PBE+U run on SrMn2VO6 (space group C2/m) finished: lattice constant a = 22.02 Å, lattice constant b = 3.868 Å, lattice constant c = 5.999 Å, β of the conventional cell = 104.1 °